First-principles data

HfTlSe2Cl (P2_1/m, no. 11) / r²SCAN / E_f -1.42 eV per atom
CsRb3Pd2Se4 (Cm) / vdW-DF-cx (remark: doubtful: it includes the strain energy of another functional's geometry) / E_f -0.90 eV per atom